Calculated properties

According to GGA-PBEsol, the (110) surface of tetrataenite (FeNi) (5.2 Å film) has a net magnetic moment of 1.7 μB/atom. At the r²SCAN level, the (001) As1 Ni2 Sn1 surface (space group Pmmn, No. 59) (6.5 Å film) shows a work function of 3.9 eV. At the GGA-PBEsol level, Mg4SeO3 (space group Pm-3m) shows a hole mass (harmonic mean over directions) of 0.618 m_e, a shear modulus (Hill average) of 78.53 GPa, a Young's modulus (Hill average) of 190.2 GPa, a highest zone-centre vibration of the computed cell of 559.4 cm⁻¹, a median energy of the optical transitions of 7.866 eV and a Poisson's ratio (Hill average) of 0.211. Experimentally, bulk HgI2 (P42/nmc) has a band gap of 2.13 eV (300 K). At the r²SCAN+rVV10 level, a sheet of HgI2 (space group I41/amd) (2 layers) shows a calculated band gap of 1.9 eV. According to HSE, the (010) C1 N1 Sc4 surface (space group C2/m, No. 12) (4.9 Å film) (remark: doubtful: it includes the strain energy of another functional's geometry) has a surface energy of 2.0 J/m2. At the HSE level, Fr1 I2 K1 (space group R-3m, No. 166) shows a calculated band gap of 4.6 eV. According to PET-MAD-S 1.6 (machine-learned potential), a Se dopant on a B site (Se_B) (site 3 of 3) in hP12-tungsten diboride (space group P63/mmc, No. 194) (1 in 32) has a substitution energy of 4.6 eV. At the HSE level, a vanadium dopant on a Nb site in Nb1 Te4 Zr1 (space group P-3m1, No. 164) (1 in 4) (remark: doubtful: it includes the strain energy of another functional's geometry) shows a substitution energy of -0.7 eV. Experimentally, Al2O3 (phase not stated) has an electron affinity of 1 eV. According to optB88-vdW, the (100) aluminum(III) oxide surface (space group Cmc21, No. 36) (14.6 Å film) has an electron affinity of 6.7 eV. At the OFR2 level, Mo1 Nb2 Se2 Te4 (space group P3m1, No. 156) (remark: doubtful: it includes the strain energy of another functional's geometry) shows a formation energy of -0.5 eV/atom. At the HSE12s level, the (110) Cr1 Fe1 Sb4 surface (space group P2/m, No. 10) (8.3 Å film) shows a net magnetic moment of 1.1 μB/atom. According to HSE, a slab model of the (10-11) surface of Al7 Ta6 (about 13 Å thick, with Ga for the outermost Al) has a work function of 4.0 eV. According to GGA-PBEsol, PbSn2ZnSe4 (space group P2/m) has a volume of 25 Å³/atom. At the r²SCAN+D3(BJ)-ATM level, Sn substituting for As (next to 1 Al and 3 Ga) in Ga3Al3P4As2 (space group Pm) (1 in 4) (remark: doubtful) shows a net spin moment of the cell of 0.111 μB and a largest spin moment on one atom of 0.021 μB. According to TASK, a La dopant on a Ti site (La_Ti) in ilmenite nickel titanium trioxide (space group R-3, No. 148) (1 in 8) (remark: not the ground state) has a net spin moment of the cell of 17 μB and a largest spin moment on one atom of 1.743 μB. According to WC, the (110) Rh1 W1 surface (space group P4/mmm, No. 123) (7.7 Å film) has a density of states within about 0.2 eV of the Fermi level of 1.062 states/eV per atom. At the GGA-PBEsol level, Sr2Zn3Al4Si (space group P-4m2) shows a density of states within about 0.4 eV of the Fermi level of 0.319 states/eV per atom. At the LDA level, the (010) Rb2 Se4 Sn2 Sr1 surface (space group C2/m, No. 12) (8.4 Å film) shows an ionization energy of 4.0 eV. According to TM, K substituting for La in LaYIn6 (space group P4/mmm) (1 in 4) (remark: doubtful: it includes the strain energy of another functional's geometry) has a substitution energy of 2.5 eV. According to LDA, the neutral Se vacancy (V_Se) (site 1 of 5) in a sheet of Ga5 In1 Se5 Te1 (36-atom cell, from the pure elements) (remark: doubtful: it includes the strain energy of another functional's geometry) has a formation energy of 2.7 eV. According to r²SCAN+rVV10, Co1 Pd1 Y4 (space group C2/c, No. 15) has a volume of 25 Å³/atom. At the GGA-PBEsol level, an As dopant on an Au site (As_Au) in Au1 Ba2 S3 (space group C2/m, No. 12) (1 in 5) shows a substitution energy of 0.3 eV. At the r²SCAN level, Ga2AlPAs2 (space group Imm2) shows a hole mass (harmonic mean over directions) of 0.207 m_e. At the HSE level, a neutral Bi self-interstitial (Bi_i) in Bi8 Pd3 Pt1 (space group R-3, No. 148) (24-atom cell, from the pure elements) (remark: doubtful: it includes the strain energy of another functional's geometry) shows a formation energy of 2.0 eV. According to PET-OMat-S (machine-learned potential), the (110) Nb4 Rh1 Ta3 surface (space group P4/mmm, No. 123) (11.5 Å film) has a surface energy of 2.1 J/m2. At the HSE level, the (10-11) C1 Hf2 N4 surface (space group P-3m1, No. 164) (11.3 Å film) shows a surface energy of 1.0 J/m2. At the r²SCAN level, the (10-10) Al3 Ge2 Mg3 Pd1 surface (space group P-62m, No. 189) (5.8 Å film) shows a work function of 4.2 eV. According to PET-MAD-S 1.6+D3(BJ) (machine-learned potential), a 2D sheet of Rh1 Sb1 Se4 (space group C2/m, No. 12) (2 layers) has a cleavage energy of 0.4 J/m2. At the HSE level, Mg4 S5 Se3 Zn4 (space group P3m1, No. 156) shows a calculated widest gap near the Fermi level of 2.829 eV and a calculated gap between filled and empty levels of 2.829 eV. At the r²SCAN level, the (010) Au4 Cu1 Pd3 surface (space group C2/m, No. 12) (10.0 Å film) shows a work function of 5.2 eV. According to HSEsol, a Zn dopant on an Al site (Zn_Al) (8-fold site) in Al3 Rh2 Ru1 (space group P4/mmm, No. 123) (1 in 12) has a density of states within about 0.4 eV of the Fermi level of 0.213 states/eV per atom. According to WC, Co2 Ni3 (space group I4/mmm, No. 139) has a density of states within about 0.2 eV of the Fermi level of 1.018 states/eV per atom, a spin polarisation near the Fermi level of -69.64 % and a largest spin moment on one atom of 1.664 μB.